Computed values

[TASK on r2SCAN+rVV10 geometries] short-circuited SrIrO3(001)/wurtzite AlN(0001)/SrIrO3(001) capacitor with IrO2-terminated electrodes, 8 cation planes thick, cubic perovskite SrIrO3 strained to fit the film, single domain (remark: the same calculation in r2SCAN+rVV10 missed its lab check; an electrode reconstructed; an interface reacted; includes any change in the interface's bonding): electron barrier with polarization pointing away from the electrode minus that with it pointing toward the electrode = 0.54 eV